Computed values

Task: estimate the WC result for a (110) slab of antifluorite lithium sulfide (space group Fm-3m) (8.1 Å thick layer).
Answer: ionization energy 5.5 eV

Q: What does LDA give for a 2D form of trigonal CuI (copper(I) iodide) (space group P3m1) (N = 4 layers) (remark: doubtful)?
A: The ionization energy is 5.0 eV.
As measured, CuI (F-43m) has an ionisation energy of 6 eV (photoemission threshold).

Task: estimate the HSE06@PBE result for a sheet of Al2SeS (space group P3m1) (4 layers) (remark: doubtful).
Answer: ionization energy 6.1 eV

Task: estimate the HSE06 result for a 2D form of monoclinic BiSbSeTe<sub>2</sub> (space group P2<sub>1</sub>/m) (1 layer thick).
Answer: ionization energy 5.4 eV